formula  symmetry  method  result
PtCu  P4/nmm, No. 129  HISS+SOC  density of states N(E) averaged over approximately E_F ± 0.2 eV 0.342 states/eV per atom; Fermi velocity averaged over the Fermi surface 8.198 10⁵ m/s
SbTe  I4/mmm, No. 139  r²SCAN-L  density of states N(E) averaged over approximately E_F ± 0.2 eV 0.370 states/eV per atom; Fermi velocity averaged over the Fermi surface 11.59 10⁵ m/s
MgNb2B6  P6/mmm, No. 191  DFT-LDA  density of states N(E) averaged over approximately E_F ± 0.2 eV 0.157 states/eV per atom
SrBaBr2  R-3m, No. 166  HSE  density of states N(E) averaged over approximately E_F ± 0.2 eV 0.420 states/eV per atom; Fermi velocity averaged over the Fermi surface 3.103 10⁵ m/s; G_H 5.07 GPa; Young's modulus E in the Hill approximation 13.75 GPa; c11 23.04 GPa; c12 10.30 GPa
CaAu4Sb  F-43m, No. 216  HSE  density of states N(E) averaged over approximately E_F ± 0.2 eV 0.355 states/eV per atom
Cu4ZnSn  F-43m, No. 216  MN15-L  density of states N(E) averaged over approximately E_F ± 0.2 eV 0.196 states/eV per atom
TaSi  I41/amd, No. 141  MS2  density of states N(E) averaged over approximately E_F ± 0.2 eV 0.682 states/eV per atom; Fermi velocity averaged over the Fermi surface 4.843 10⁵ m/s
VMoS4  Pm, No. 6  HISS+SOC  density of states N(E) averaged over approximately E_F ± 0.2 eV 0.219 states/eV per atom